Calculated properties

When the gas-phase protolysis Co(EtCp)2 + HCl → Co(EtCp)Cl + EtCpH (EtCpH: 1-ethylcyclopentadiene) is calculated with transition-state theory with Eckart tunneling on ωB97M-V//ωB97X-D3(BJ) (remark: this method missed its lab check on rates; part of the path wasn't followed, so the barrier may be higher; needs a change of spin, so may be far slower), the log10 of the reaction probability per collision at 100 °C, quartet path, high-pressure limit is -10.9, the log10 of the reaction probability per collision at 200 °C, quartet path, high-pressure limit is -9.3, the log10 of the reaction probability per collision at 300 °C, quartet path, high-pressure limit is -8.3 and the log10 of the reaction probability per collision at 400 °C, quartet path, high-pressure limit is -7.6.
We ran transition-state theory with Eckart tunneling on ωB97M-V//ωB97X-D3(BJ) on the gas-phase silylation ReCl5 + SiH4 → Re(SiH3)Cl4 + HCl (remark: not checked against measurements; strong spin-orbit coupling is left out) and found that its common logarithm of the limiting high-pressure reaction probability per collision at 100 °C is -16.9, its common logarithm of the limiting high-pressure reaction probability per collision at 200 °C is -14.0, its common logarithm of the limiting high-pressure reaction probability per collision at 300 °C is -12.1 and its common logarithm of the limiting high-pressure reaction probability per collision at 400 °C is -10.8.
We ran transition-state theory with Eckart tunneling on ωB97M-V//ωB97X-D3(BJ) on the reaction InF₃(g) + Si₂Cl₆(g) → In(SiCl₃)F₂(g) + SiCl₃F(g) (remark: not checked against measurements) and found that its common logarithm of the limiting high-pressure reaction probability per collision at 100 °C is -5.6, its common logarithm of the limiting high-pressure reaction probability per collision at 200 °C is -5.6, its common logarithm of the limiting high-pressure reaction probability per collision at 300 °C is -5.5 and its common logarithm of the limiting high-pressure reaction probability per collision at 400 °C is -5.5.
When the gas-phase reaction Rh(hfac)(CO) + HCl → RhH(hfac)Cl(CO) (hfac: hexafluoroacetylacetonate) is calculated with transition-state theory with Eckart tunneling on ωB97M-V//ωB97X-D3(BJ) (remark: this method missed its lab check on rates; in ωB97M-V at 300 °C it's limited by collisions, so only an upper bound; overstated, as the saddle lies below the reactants; may be far slower at low pressure), the common logarithm of the limiting high-pressure reaction probability per collision at 100 °C is 0.0, the common logarithm of the limiting high-pressure reaction probability per collision at 200 °C is 0.0, the common logarithm of the limiting high-pressure reaction probability per collision at 300 °C is 0.0 and the common logarithm of the limiting high-pressure reaction probability per collision at 400 °C is -0.1.
We ran transition-state theory with Eckart tunneling on ωB97M-V//ωB97X-D3(BJ) on the gas-phase protolysis Pt(CH3)2Cp(OH) + H2O → Pt(CH3)Cp(OH)2 + CH4 (remark: this method missed its lab check on rates; part of the path wasn't followed, so the barrier may be higher) and found that its common logarithm of the limiting high-pressure reaction probability per collision at 100 °C is -29.2, its common logarithm of the limiting high-pressure reaction probability per collision at 200 °C is -24.1, its common logarithm of the limiting high-pressure reaction probability per collision at 300 °C is -20.7 and its common logarithm of the limiting high-pressure reaction probability per collision at 400 °C is -18.3.
When Ta(CH₃O)I₄ + CH₃OH → Ta(CH₃O)₂I₃ + HI (gas-phase protonolysis) is calculated with transition-state theory with Eckart tunneling on ωB97M-V//ωB97X-D3(BJ) (remark: this method missed its lab check on rates), the common logarithm of the limiting high-pressure reaction probability per collision at 100 °C is -4.4, the common logarithm of the limiting high-pressure reaction probability per collision at 200 °C is -4.6, the common logarithm of the limiting high-pressure reaction probability per collision at 300 °C is -4.8 and the common logarithm of the limiting high-pressure reaction probability per collision at 400 °C is -4.9.
When the vapor-phase oxidative addition (OA) step RuCl₂(CO)₂ + N₂H₄ → Ru(NH₂)₂Cl₂(CO)₂ is calculated with transition-state theory with Eckart tunneling on ωB97M-V//ωB97X-D3(BJ) (remark: this method missed its lab check on rates; spin-contaminated; may be far slower at low pressure; the pair may be trapped as a complex), the common logarithm of the limiting high-pressure reaction probability per collision at 100 °C is -11.2, the common logarithm of the limiting high-pressure reaction probability per collision at 200 °C is -10.0, the common logarithm of the limiting high-pressure reaction probability per collision at 300 °C is -9.1 and the common logarithm of the limiting high-pressure reaction probability per collision at 400 °C is -8.4.
When the gas-phase reaction MoH2Cp2 + C6H5OH → MoH2(OC6H5)Cp + CpH (second reactant: a molecular model of a phenolic hydroxyl; surface modeled: an oxidised carbon mask, or a resist) is calculated with transition-state theory with Eckart tunneling on ωB97M-V//ωB97X-D3(BJ) (remark: not checked against measurements; part of the path wasn't followed, so the barrier may be higher), the common logarithm of the limiting high-pressure reaction probability per collision at 100 °C is -29.6, the common logarithm of the limiting high-pressure reaction probability per collision at 200 °C is -24.8, the common logarithm of the limiting high-pressure reaction probability per collision at 300 °C is -21.5 and the common logarithm of the limiting high-pressure reaction probability per collision at 400 °C is -19.3.